When the tantalum vanadium boride Ta3VB8 (P6/mmm) is calculated with r2SCAN meta-GGA, the atomic volume is 9 Å³ per atom.
We ran r2SCAN meta-GGA on the zirconium aluminum nitride Zr3AlN (Cmcm) and found that its net spin moment is 0.0 μB/atom.
We ran r²SCAN+U on the (0001) surface of CsNi2CoO6 (P-31m) (no spin) and found that its ionization potential (IP) is 3.4 eV.
When WPt2 intermetallic (Immm) is calculated with r2SCAN meta-GGA, the E_f is -0.3 eV/atom.
We ran Meep, on r²SCAN with the gap of HSE06 on CaAuTiNbO6 (R3) and found that its metalens zone efficiency at 633 nm is 58 %.
We ran r²SCANh on ZnI2Cl (C2) and found that its static relative permittivity is 6.
When YPt2B2C (I4/mmm) is calculated with linear response in PBEsol, the EPC constant λ is 1.19.
We ran r²SCAN+rVV10 on InGeTe (R-3m) and found that its net spin moment is 0.0 μB/atom.
When In7As5S3 (Cm) is calculated with G0W0@r²SCAN (with r²SCAN's spin-orbit coupling added), the computed direct bandgap E_g,dir (G0W0 with SOC) is 0.53 eV and the computed energy difference between the lowest direct and fundamental quasiparticle gaps (G₀W₀ including spin–orbit coupling) is 0.00 eV.
We ran r2SCAN meta-GGA on RaVO3 (P63/mmc) and found that its maximum local magnetic moment is 0.86 μ_B, its magnetisation μ_0M is 0.17 T, its unsigned degree of spin polarisation at E_F is 100 % and its energy advantage of parallel spin alignment over the best alternative arrangement is 33 meV per magnetic atom.
We ran r2SCAN meta-GGA on LiGaTi2O6 (Cm) and found that its elastic shear modulus is 49 GPa and its Young's modulus (Y) is 133 GPa.
When BeSiSb2 (I-42d) is calculated with G0W0 with spin-orbit coupling, the computed energy band gap is 0.9 eV.
When W3Si4O8S6 (P-1) is calculated with r²SCAN+rVV10, the elastic shear modulus is 36 GPa and the Young's modulus (Y) is 92 GPa.
We ran r²SCAN+rVV10 on the CuAuAs2Te2(110) surface (P21/c) and found that its surface energy is 0.4 J m-2.
When (Te2S2)(SO3F)2 (P-1) is calculated with HSE06+D3, the atomic volume is 18 Å³ per atom.
When the (001) facet of LaNiSn2 intermetallic (Cmcm) (no spin) is calculated with r2SCAN meta-GGA, the surface energy is 0.9 J m-2.
When LaMgAsO (P4/nmm) is calculated with r2SCAN meta-GGA, the theoretical density is 5.16 g/cc, the energy above the lowest-energy combination of other phases is 146 meV atom⁻¹ and the cohesive energy is 5.10 eV/atom.
When the cesium bismuth antimonide Cs4BiSb3 (P21) is calculated with r2SCAN meta-GGA, the theoretical density is 4.67 g/cc, the energy above the lowest-energy combination of other phases is 0 meV atom⁻¹ and the cohesive energy is 2.18 eV/atom.
When TiSeS (F-43m) is calculated with r²SCAN+rVV10, the bulk elastic modulus is 53 GPa.
We ran r²SCANh, of the electrons alone, at long wavelengths on the yttrium beryllium tantalum oxide YBeTaO5 (C2/c) and found that its Δn is 0.083 and its refractive index n is 1.998.
When MgBe4TeSe4 (I-4) is calculated with DD-RSH-CAM with spin-orbit coupling, the computed E_g^dir − E_g (DD-RSH-CAM) is 0.43 eV.
We ran HSE06 hybrid DFT on K2S2O6 (P321) and found that its computed min. direct gap is 7.04 eV.
We ran r²SCAN+rVV10 on In5Se2S4 (R-3m) and found that its theoretical density is 5.52 g/cc, its energy above the lowest-energy combination of other phases is 74 meV atom⁻¹, its cohesive energy is 3.46 eV/atom and its total density of states (TDOS) at E_F is 0.17 per eV per atom.
When the tin ruthenium sulfide Sn3RuS4 (P63mc) is calculated with r2SCAN meta-GGA, the atomic volume is 25 Å³ per atom.
We ran HSE06, on the structure from r²SCAN+rVV10 on TiO(SeO3) (P212121) and found that its electronic contribution to the relative permittivity at the HSE06 level is 4.26.
When the lithium vanadium tungsten sulfide LiVWS4 (Pmma) is calculated with r²SCAN+rVV10 with independent particles and HSE06's gap, where absorption reaches 1 per μm (remark: by direct transitions alone, 0.33 eV above the indirect gap), the absorption onset (α = 1 μm⁻¹) is 1.52 eV.
We ran r²SCAN+rVV10 on the SiPF7(210) surface (Pmn21) and found that its surface energy is 0.1 J m-2.
When AuVO3 (Imma) is calculated with r2SCAN meta-GGA, the computed min. direct gap is 0.59 eV.
We ran r2SCAN meta-GGA on the (11-20) facet of barium nickel fluoride BaNiF6 (R-3m) (no spin) and found that its surface energy is 0.3 J m-2.
When the ordered K0.5Na0.5MgF3(110) surface (Fm-3m) is calculated with r²SCAN+rVV10, the surface energy is 0.9 J m-2.
When La2PbSe (P4/mmm) is calculated with anisotropic Eliashberg theory in r²SCAN, the r2SCAN superconducting critical temperature from the anisotropic Eliashberg equations is 0.0 K.
We ran r2SCAN meta-GGA on BeAlSiO3N (P21/m) and found that its r2SCAN electronic dielectric constant is 3.01.